When the reaction O-Si(OEt)3* + H2O → O-Si(OH)(OEt)2* + EtOH (co-reactant's ligand exchange; following O-H* + Si(OEt)4 → O-Si(OEt)3* + EtOH; the grafted Si is bonded to one O of the surface) on amorphous SiO2 with 4.1 OH/nm² (1.45 nm² cell) is calculated with r²SCAN+rVV10 (remark: one patch of a glass that a learned potential made), the Si–O distance for the bond formed in the reaction, in the product is 1.64 angstrom and the H–O distance for the bond formed in the reaction, in the product is 0.98 angstrom.